Computed values

When the reaction HF(g) → F(surface) + 1/2 H2(g) on F-adsorbed Ag(111) (θ = 1.2 F/nm², initially adsorbate-free surface) (0.86 nm² cell) is calculated with RPBE//r2SCAN+rVV10 (remark: r2SCAN+rVV10 missed its lab check), the mean reaction energy (from zero up to this coverage) is 0.46 eV. We ran r2SCAN+rVV10 on the reaction Cl(g) → Cl(surface) on Cl-adsorbed Au(111) (θ = 20.6 Cl/nm², initially adsorbate-free surface) (0.87 nm² cell) (remark: this method missed its lab check; a lower structure may exist; a rebuilt layer, which a real surface needn't reach) and found that its mean reaction energy (from zero up to this coverage) is -2.06 eV. When the reaction H(g) → H(surface) on Ge(111) terminated with 1 ML H (one per top Ge atom) and carrying an extra 4.8 H/nm² (1.25 nm² cell) is calculated with RPBE//r2SCAN+rVV10 (remark: r2SCAN+rVV10 missed its lab check on metals; a rebuilt layer, which a real surface needn't reach), the mean reaction energy (from zero up to this coverage) is -2.00 eV. When the reaction O(g) → O(surface) on diamond(100)-(2×1), with one H on each dimer atom, after adsorbing 15.8 O per nm² (1.01 nm² cell) is calculated with rev-vdW-DF2//r2SCAN+rVV10 (remark: r2SCAN+rVV10 missed its lab check on metals), the mean reaction energy (from zero up to this coverage) is -4.76 eV. We ran rev-vdW-DF2//r2SCAN+rVV10 on the reaction H(surface) + 1/2 Cl2(g) → Cl(surface) + 1/2 H2(g) on 4H-SiC(000-1):H (1 ML H on the top C layer) after substitution of 9.2 H nm⁻² by Cl (0.98 nm² cell) (remark: r2SCAN+rVV10 missed its lab check on metals; a rebuilt layer, which a real surface needn't reach; on the hexagonally stacked one of this polytype's two terraces) and found that its mean reaction energy (from zero up to this coverage) is -0.07 eV.